Computed values

We ran r2SCAN+rVV10 on SrSe3 (P2_1, #4) and found that its principal component of the electric field gradient at the strontium site is 4.16 ×10²¹ V/m², its ηQ(Sr) is 0.38, its magnitude of CQ(Sr) is 30.6 MHz and its maximum strontium nuclear quadrupole resonance (NQR) frequency is 5.05 MHz.
When Ta2Cr4Zn3C3 (C2/c, #15) is calculated with DFT (r2SCAN), the mean Bader atomic volume of tantalum is 14.4 Å^3, the mean Bader atomic volume of chromium is 9.7 Å^3, the mean Bader atomic volume of zinc is 15.0 Å^3 and the mean Bader atomic volume of carbon is 9.9 Å^3.
When InAl4S7 (Pmn2_1, #31) is calculated with DFT (r2SCAN), the K/G is 1.30, the longitudinal wave velocity is 4.30 km s⁻¹, the shear sound velocity is 2.65 km s⁻¹, the average sound velocity is 2.92 km s⁻¹, the TD is 300 K and the minimum lattice thermal conductivity is 0.64 W/m-K.
We ran r2SCAN+rVV10 on ZrTaSe4 (P2/m, #10) and found that its magnitude of CQ(Ta) is 1119 MHz and its maximum tantalum nuclear quadrupole resonance (NQR) frequency is 237 MHz.